Calculated properties

Formula & Space group & Case & Theory & WF [eV] \\
\hline
MgScS₂ & R3̄m & (112̄0) facet, film 3.6 angstroms in thickness & DFT (PBEsol) & 2.98 \\
Ba2Rh2Zn & R-3m & (11-20) surface, 8.9 Å film & DFT (r2SCAN) & 2.41 \\